First-principles data

r²SCAN gives monoclinic F1 K1 O3 Rb2 Te1 (Cm, No. 8) a heat of formation of -1.94 eV/atom.
r²SCAN+rVV10 gives rhombohedral calcium nitride bromide (Ca2NBr) (R-3m, No. 166) a heat of formation of -1.68 eV/atom.
r²SCAN+rVV10 gives orthorhombic As2 Pd2 Rb1 (Cmcm, No. 63) a heat of formation of -0.52 eV/atom.
r²SCAN gives orthorhombic Al1 In1 Sr1 (Pnma, No. 62) a heat of formation of -0.44 eV/atom.
r²SCAN+rVV10 gives hexagonal B4 Ir3 Zr1 (P6_3/m, No. 176) a heat of formation of -0.57 eV/atom.
r²SCAN gives rhombohedral H1 N4 Ti5 (R-3m, No. 166) a heat of formation of -1.67 eV/atom.
r²SCAN gives rhombohedral ordered K0.5Na0.5VO3 (R-3, No. 148) a heat of formation of -2.44 eV/atom.
r²SCAN predicts that tetragonal Al3 B4 Be5 (I-42m, No. 121) has a heat of formation of -0.06 eV/atom.